With HISS, we obtain for a regular Ge-Ge bond with added 2 H near the interface of nitrided GeO2 on Ge(001) (1.1 Å into the Ge from interface 2) (remark: one site in one model; the passivant doesn't stay bonded at the defect; its depth differs with its charge; the same calculation in HSE06 missed its lab check) a +2/0 trap level above the germanium valence band edge of 0.32 eV.